Simulation summary

Formula  Space group  Case  Theory  Formation energy [eV]
orthorhombic tungsten molybdenum silicide (WMoSi$_4$)  #65  neutral vacant tungsten site (Va$_{W}$), 48-atom supercell, elemental reference states  r²SCAN  3.46
cubic rubidium silver fluoride (RbAgF$_3$)  #221  neutral vacant fluorine site (Va$_{F}$), 35-atom supercell, elemental reference states  r²SCAN  2.19